Q: What does r2SCAN give for tetragonal WS3 (P4/nmm) (remark: doubtful: it includes the strain energy of another functional's geometry)?
A: The relative energy vs. the P6/mmm polymorph is -53.55 meV/atom.

Q: What does GFN1-xTB (tight binding) give for Ti (Im-3m)?
A: The relative energy vs. the P6/mmm polymorph is -21.47 meV/atom.